Calculated properties

* α-cristobalite SiO2(101) with 4.9 single silanols per nm², adsorbed product of the step O-HfCl3* + HCOOH → O-HfCl2(O2CH)* + HCl (earlier: HfCl4 binds at O-H and loses Cl as HCl), coverage 0.61 per nm²: r2SCAN on r2SCAN+rVV10 geometries (remark: the product may have lower forms) adsorption-induced vacuum level shift ΔE_vac (relative to the surface without adsorbate) 0.22 eV